At the DFT-r2SCAN level, NiGaSe2 (No. 25) shows a density of 5.708 g/cm³ and a mean distance to the nearest neighbour of 2.350 Å. At the rVV10 level, C4H8N12Se6 (No. 14) shows a density of 2.710 g/cm³, a mean distance to the nearest neighbour of 1.353 Å, a lattice constant a of 7.446 Å, a lattice constant b of 11.82 Å, a lattice constant c of 11.73 Å and a β of the conventional cell of 124.1 °. At the DFT-r2SCAN level, La8P2Te4SeS (C2/m) shows a density of 6.064 g/cm³, a mean distance to the nearest neighbour of 3.048 Å, a lattice constant a of 15.16 Å, a lattice constant b of 8.755 Å, a lattice constant c of 8.966 Å and a β of the conventional cell of 124.3 °. According to HSE06+D3, AuS2I (No. 20) has a density of 5.438 g/cm³, a mean distance to the nearest neighbour of 2.238 Å, a lattice constant a of 8.597 Å, a lattice constant b of 12.40 Å, a lattice constant c of 4.445 Å and a mean distance from the I site to its 2 nearest neighbours of 2.742 Å. According to DFT-r2SCAN, CrAl2 (No. 62) (↑↓↑↓ spin stacking of (010) planes) has a density of 3.974 g/cm³ and a mean distance to the nearest neighbour of 2.683 Å. At the HSE06+D3 level, CH4N2Te (Pnma) shows a density of 2.526 g/cm³, a mean distance to the nearest neighbour of 1.189 Å, a lattice constant a of 8.260 Å, a lattice constant b of 9.145 Å, a lattice constant c of 5.977 Å and a mean distance from the Te site to its first shell of neighbours of 2.097 Å. At the DFT-r2SCAN level, Ca2RuAsO6 (C2/m) shows a density of 5.294 g/cm³, a mean distance to the nearest neighbour of 1.953 Å, a lattice constant a of 9.316 Å, a lattice constant b of 5.318 Å, a lattice constant c of 5.407 Å and a β of the conventional cell of 124.4 °. According to DFT-PBEsol, Na2GeI4 (I4/mmm) has a density of 3.908 g/cm³, a mean distance to the nearest neighbour of 2.928 Å, a lattice constant a of 5.727 Å, a lattice constant c of 16.22 Å and a mean distance from the Na site to its 9 nearest neighbours of 3.762 Å.